formula  symmetry  case  theory  remark  result
bare TiN(100) surface  -  reaction Ru(tmm)(CO)3 → Ru(tmm)(CO)2* + CO* (Ru(tmm)(CO)3 = tricarbonyl(trimethylenemethane)ruthenium) at a full inhibitor layer of pyridine (bound by pyridine → C5H4N* + ½ H2; 4.5 per nm²), 1.78 nm² surface unit cell  optB88-vdW//r²SCAN+rVV10  not checked against measurements; an unconfirmed saddle; its electronic state is in doubt; the top may be a constrained point on the way into the layer  transition-state level, with the zero of energy at the separated reactants 1.18 eV; E_TS − E_IS, with the adsorbed state as initial state (IS) 1.72 eV; change in transition-state energy due to the inhibitor (inhibited − uninhibited, most favorable site on each) 1.75 eV
bare (110) surface of rutile SnO₂  -  reaction Sn(acac)2* + Hacac(g) → Sn(acac)3* + H* (on O) at a top Sn atom (originally bonded to 5 O), surface unit cell of 1.29 nm²  rev-vdW-DF2//r²SCAN+rVV10  not checked against measurements; a state may be metastable; crowded by its periodic images; sensitive to the slab's thickness  ΔE of ligand uptake -0.18 eV
initially bare Si(100), with buckled dimers (p(2×2)), after adsorbing 10.2 F per nm²  -  1.18 nm² cell  HSE06//r²SCAN+rVV10  a rebuilt layer, which a real surface needn't reach; r2SCAN+rVV10 missed its lab check on level shifts  vacuum level shift relative to the unmodified surface, referenced to the electrostatic potential deep in the slab 1.41 eV
C_O+F near the a-SiO₂/a-InGaZnO₄ interface (model 2)  -  4.0 Å into the a-InGaZnO₄ from interface 1  HISS  one site in one model; includes a wider rearrangement of the stack; an unsure charge correction; not checked against measurements  energy released on binding a free F atom, with the defect in charge state +3 both before and after 7.27 eV; energy gain on capture of a free F atom (positive if bound), Fermi level at the a-InGaZnO₄ valence band maximum 2.20 eV; binding energy of F relative to a free F atom (positive if bound), Fermi level at midgap of amorphous InGaZnO₄ 3.98 eV
Ge–H bond cleavage in Ge(OH)₃-H by OH⁻ in aqueous solution  -  associative pathway, 3 additional explicit waters, etchant concentration 1 mol/L  DLPNO-CCSD(T)/CBS//B3LYP-D4 plus ωB97M-V/SMD solvation  this method missed its lab check  ΔG(separated reactants → product complex) at 25 °C -17.7 kJ/mol
α-PdCl2(110)  -  reaction Pd(acac)* + Cl* → Pd vacancy + PdCl(acac)(g) at a top Pd atom (originally bonded to 4 Cl), 1.55 nm² cell  r²SCAN+rVV10  not checked against measurements; a state may be metastable  energy change on desorption of the etch product 3.67 eV
amorphous In-Ga-Zn oxide (In:Ga:Zn = 2:1:1)  -  O atom (bonded to 3 In; 3.22 Å from the defect) at interstitial H (charge +1; as a hydroxyl; nearest metals Zn at 2.5 Å, In at 2.7 Å, In at 2.8 Å, In at 3.2 Å and In at 3.2 Å)  LAK on r²SCAN geometries  such values missed their lab check; a learned potential made the glass  ¹⁷O NMR quadrupolar coupling parameter C_Q 5.70 MHz
Ag3 cluster on Co(0001)  -  most favorable adsorption geometry found, cluster unreacted with the surface  RPBE  the same calculation in r2SCAN+rVV10 missed its lab check  average adatom–adatom binding energy per atom of the cluster, isolated-adatom reference (positive = attractive) 0.04 eV; energy cost of splitting off one atom as an isolated adatom 0.06 eV; formation energy per atom relative to the bulk metal 0.03 eV; per-atom atomization energy of the supported cluster, to free atoms and the bare surface 1.99 eV
2H-tungsten diselenide  -  Er-on-W substitution  DD-RSH-CAM  this method missed its lab check  highest thermodynamically stable charge state 0.00 e
bare Mo(110) surface  -  reaction Ru(tmm)(CO)3 → Ru(tmm)(CO)2* + CO* (Ru(tmm)(CO)3 = tricarbonyl(trimethylenemethane)ruthenium) at a full inhibitor layer of butanal (bound by butanal → C4H7O* + ½ H2; 5.9 per nm²), less one molecule per cell,, supercell area 1.54 nm², p_gas = 10 Pa  transition-state theory on r²SCAN+rVV10  not checked against measurements; a spectator ligand has slipped on or left its metal; from a constrained structure, not a true saddle; the inhibitors move aside, over an unknown barrier; the top may be a constrained point on the way into the layer; with estimated vibrations  log10(k_rev/s⁻¹) at 250 °C -2.5
a-InGaO (In:Ga = 1:1)  -  Ga atom (bonded to 4 O at 1.83 to 1.94 Å), defect-free, melt-quenched sample 1  r²SCAN with semicore states  such values missed their lab check; a learned potential made the glass  C_Q(⁷¹Ga) 13.6 MHz
gaseous HfF4(py)  -  name: tetrafluoro(pyridine)hafnium  ωB97X-D3(BJ)  -  Hirshfeld charge on Hf 0.88 e; net charge on each F atom from Hirshfeld population analysis -0.29 e; Hirshfeld charge on the pyridine ligand 0.28 e
single P dopant replacing a host atom 4.6 Å under the Nb(110) surface  -  -  r²SCAN+rVV10 on rescaled rev-vdW-DF2 geometries  the same calculation in rev-vdW-DF2 missed its lab check on pure metals  reaction energy of P-for-Nb substitution by PH₃ gas, with 3/2 H₂(g) and solid Nb as by-products -1.54 eV
Rh(111) with 1.0 Cl/nm² on the terrace  -  etch step *Rh + *Cl → RhCl(g) (the Rh is an adatom, and takes Cl from the terrace), surface unit cell of 0.99 nm²  transition-state theory on r²SCAN+rVV10  not checked against measurements; its electronic state is in doubt; r2SCAN+rVV10's magnetism here may be an artefact; the products lie above the transition state  log10 k for crossing the barrier at 25 °C (k in s⁻¹) 8.5; log10 k for crossing the barrier at 250 °C (k in s⁻¹) 10.5; log10 k for crossing the barrier at 600 °C (k in s⁻¹) 11.5
perovskite modification of LaAlO₃  -  (001) film at +3% biaxial strain, space group Imma, pseudocubic axes a ≤ b  r²SCAN+rVV10  not checked against measurements  a-axis lattice constant 3.894 angstrom; b-axis lattice constant 3.894 angstrom; c 3.696 angstrom; unit-cell volume per formula unit (V/Z) 56.05 Å3; mean octahedron–anion–octahedron bond angle 168.2 degrees
hydroxylated monoclinic ZrO2(-111), with 2.3 terminal OH, 2.3 bridging OH and 2.3 H2O per nm²  -  reaction O-H* + Hf(NEtMe)4 → O-Hf(NEtMe)3* + HNEtMe (first ligand exchange), 1.33 nm² cell  rev-vdW-DF2//r²SCAN+rVV10  r2SCAN+rVV10 missed its lab check on barriers; a higher saddle may lie on the way; the saddle covers only a later part of the step  energy barrier measured from the start of the path 0.16 eV; ΔE‡ measured from the infinitely separated reactants -1.24 eV; activation energy of the reverse reaction starting from the adsorbed products 0.59 eV; energetic span of the reaction path, desorption included (largest rise from any state to a later one) 0.39 eV
gaseous Mo(iPr)F5⁻  -  doublet, anion of: pentafluoro(isopropyl)molybdenum  ωB97X-D3(BJ)  -  ZPE correction 2.825 eV
an O vacancy in amorphous In-Ga oxide (In:Ga = 1:2)  -  mean over samples  HSE06 + transition-state theory with r²SCAN prefactors  a learned potential made the glass; not checked against measurements  diffusion activation energy of the defect (charge state +2, 100–400 °C) 1.47 eV
HfO2  Pca21  Ti on Hf's site  r²SCAN with HSE06 band edges  the carriers may be the host's own; a charge may not be stable; this method missed its lab check  highest thermodynamically stable charge state 2 e
β-silicon nitride  No. 176  Ti-on-Si substitution, energetically preferred configuration in each charge state  DD-r²SCAN  not checked against measurements  (0/-) defect level above the top of the valence band 4.08 eV; dε(0/-1)/dP, referenced to the VBM 18 meV/GPa; shift per unit pressure of the (0/-1) trap depth measured from the conduction band edge, E_C − E_T -4 meV/GPa
amorphous SiO₂ surface with an OH density of 4.1 nm⁻²  -  etch step (*O)SiF3 + HF(g) → *OH + SiF4(g) (HF breaking the last Si-O back bond, with a neighbouring group of the surface as the proton's relay; once the site has reacted with 1 HF), one Si at the site coordinated before the step to F at 1.56, 1.57 and 1.57 Å and O at 1.59 Å, 1.45 nm² simulation cell  rev-vdW-DF2//r²SCAN+rVV10  not checked against measurements; one patch of a glass that a learned potential made; one site of one small amorphous model; the surface is metastable, as it has a lower form  binding energy of the reactant on the surface before reaction (negative if bound) -0.69 eV; net reaction energy including product desorption, relative to the separated reactants -0.03 eV; reaction energy from the separated reactants to the separated products, at the best site found -0.23 eV; reaction energy from the separated reactants to the adsorbed products, before desorption -0.31 eV
the gas-phase dissociative electron attachment e⁻ + GaMe2(OCH2CF3) → GaMe2⁻ + OCH2CF3  -  -  ωB97M-V//ωB97X-D3(BJ)  not checked against measurements  E_th (thermochemical, 0 K) 3.31 eV
gaseous Ta(OH)  -  name: hydroxotantalum  PBE0-D3(BJ)//ωB97X-D3(BJ)  not checked against measurements  ionization energy without geometry relaxation 6.71 eV; EA_vert 0.44 eV; adiabatic electron affinity 0.59 eV; vertical detachment energy (VDE) of the anion 0.59 eV
gas-phase reaction TiCl(NMe2)3 → Ti(NMe2)3 + Cl  -  -  a collision-limit estimate on PBE0-D3(BJ)  not checked against measurements  common logarithm of an upper bound on the high-pressure-limit rate constant in s⁻¹ at 200 °C -35.0; common logarithm of an upper bound on the high-pressure-limit rate constant in s⁻¹ at 300 °C -25.9; common logarithm of an upper bound on the high-pressure-limit rate constant in s⁻¹ at 400 °C -19.5
wurtzite-type AlN with calcium substituted on 12.5% and tin on 12.5% of the cation sites  -  fully relaxed, single Al₃₆Ca₆Sn₆N₄₈ SQS, single domain  r²SCAN+rVV10  -  clamped-ion e33 -0.43 C m⁻²; e33 (internal-strain contribution) 1.95 C m⁻²; unrelaxed-ion elastic constant C33 404 GPa
β-molybdenum disilicide  -  Sb-on-Si substitution  r²SCAN with HSE06 band edges + a hydrogenic model with r²SCAN's band mass  an unsure finite-size correction; this method missed its lab check  (+/0) defect level above the top of the valence band 0.54 eV; (+/0) defect level below the bottom of the conduction band 0.00 eV
substitutional nitrogen impurity (N_O) in amorphous In-Ga-Zn-O of composition In:Ga:Zn = 3:2:1  -  nearest neighbors of the original O atom: Ga (1.88 Å), Zn (1.98 Å), In (2.36 Å), In (2.58 Å)  DD-PBE0  a learned potential made the glass; not checked against measurements, and a related check on crystals missed; one site in one model  reaction energy for filling the oxygen vacancy with ½N₂ (charge state 0 → -1, Fermi level at the CBM, negative if favorable) -1.12 eV; reaction energy for filling the oxygen vacancy with ½N₂ (charge state +2 → -1, Fermi level at the CBM, negative if favorable) -1.83 eV
gas-phase reaction Pb(NEt2)4 → PbH(NEt2)3 + EtN=CHMe  -  -  ωB97M-V//PBE0-D3(BJ)  not checked against measurements  reaction enthalpy ΔH_r at T = 298 K 53.2 kJ/mol; ΔG_r at 298 K and 1 bar -9 kJ/mol; ΔG_r at 500 K and 1 bar -53 kJ/mol; ΔG_r at 700 K and 1 bar -97 kJ/mol
gas-phase dissociation SiF3(OtBu)⁺ → SiF3⁺ + OtBu  -  -  ωB97M-V//ωB97X-D3(BJ)  not checked against measurements  dissociation energy at 0 K 4.41 eV
gas-phase reaction Al(CH3CH(CH2)CH3)2(CH2CHCH2) → Al(CH3CH(CH2)CH3)(CH2CHCH2)(CH3) + CH3CHCH2  -  -  PBE0-D3(BJ)  not checked against measurements  reaction enthalpy Δ_rH at T = 298 K 87.7 kJ/mol; Δ_rS(298 K, 1 bar) 196 J/(mol K)
non-crystalline In–Ga–Zn oxide with [In]:[Ga]:[Zn] = 1:3:2  -  O atom (bonded to 2 In and 1 Zn; 2.98 Å from the defect) at an O vacancy (charge +2; the missing O was bonded to 2 Ga and 1 Zn; nearest metals Ga at 2.3 Å, Zn at 2.7 Å, Ga at 3.2 Å, Ga at 3.4 Å and Zn at 3.5 Å)  LAK on r²SCAN geometries  such values missed their lab check; a learned potential made the glass  ¹⁷O NMR quadrupolar coupling parameter C_Q 4.12 MHz
CHCHCCCH* dissociation into CHCHC* and CHC* on the Co/Si-terminated CoSi(100) surface  -  -  rev-vdW-DF2  not checked against measurements  reaction energy relative to isolated adsorbed species, without coadsorbate interactions 0.75 eV